DFT-PBEsol gives the (10-10) surface of Hf4VC3As2 (space group P-3m1) an E_surf of 2.35 J m⁻².